First-principles data

Crystal & Case & Method & Remark & Bulk energy of the parent phase with respect to monoclinic P21/c bulk [meV per cation] \\
\hline
freestanding (001)-oriented ZrO₂ thin film 3 cation layers thick, cut from the ferroelectric orthorhombic Pca2_1 phase & polar axis [001], no adsorbates, faces labeled by the initial (as-cut) polarization direction & r2SCAN on r2SCAN+rVV10 geometries & not checked against measurements & 50.0 \\